DFT results

Task: estimate the r2SCAN ΔSCF on r2SCAN+rVV10 geometries result for a surface Ru atom (bonded to 6 Al and 4 Ru, and to O and N of the adsorbate; 0.1 Å above the adsorbate-free surface's top heavy atom) beside intact adsorbed Co(CO)3(NO) on bare RuAl(110) (coverage 1.00 per nm²) (remark: its lab check passed, but had no case like this; at best metastable, as a reacted form is lower).
Answer: Ru 3d5/2 core-level shift with respect to the substrate line 0.46 eV, Ru 3d5/2 initial-state shift vs. the substrate line 0.57 eV and core-hole screening contribution to the Ru 3d5/2 BE shift relative to the substrate signal -0.11 eV